Simulation summary

| crystal | case | theory | remark | Bader partial charge on the reacting O atom in the transition-state structure [e] | Bader partial charge on the reacting H atom in the transition-state structure [e] |
|---|---|---|---|---|---|
| dehydrated a-SiO2 (1.4 free OH nm⁻², strained and exposed Si) | reaction SiH4 → SiH3* + H*, cell footprint 1.45 nm² | r2SCAN+rVV10 | one patch of a glass that a learned potential made; the slab has a lower form | -1.68 | -0.75 |